DFT results

aqueous species ZnF3(OH)(H2O)²⁻, five-coordinate TBP, S = 0; B3LYP-D4/C-PCM with 12 explicit outer waters; mean Zn–F bond distance: 2.007 Å; mean Zn–O(hydroxo) distance: 1.956 Å; mean Zn–O(aqua) distance: 2.326 Å; hydrogen-bond number NHB (donor: solute, acceptor: outer waters): 2; number of H-bonds accepted from outer-shell waters: 10